r2SCAN meta-GGA predicts that Al4SeS3H4 (space group P1) (remark: doubtful: it includes the strain energy of another functional's geometry) has a formation energy referenced to the P1 phases of AlSeH and AlSH of 3.740 meV per atom.
r2SCAN meta-GGA predicts that NaSr2AcTe2Se2 (space group P2/m) (+1% uniaxial strain along [010]) has a wavenumber of the lowest-lying optical phonon at the Brillouin zone centre (negative if imaginary) of 44.97 cm⁻¹, a mean electronic dielectric constant ε_∞ of 5.257 and a long-wavelength refractive index n_∞ averaged over polarisation directions of 2.293.